At the r2SCAN+rVV10 level, the etch step (*O)3SiF + COF2(g) → (*O)2SiF2 + *OCOF (COF2 breaking the Si-O back bond) on low-cristobalite SiO2(101) carrying 4.9 single silanol (≡Si–OH) sites per nm² (1.63 nm² cell) shows a pre-reaction highest occupied energy level of the slab with respect to vacuum of -8.21 eV, a vacuum-aligned LUMO level of the starting slab of -1.53 eV and a dipole change Δμ per cell along the outward surface normal (TS minus starting surface) of -0.10 e Å.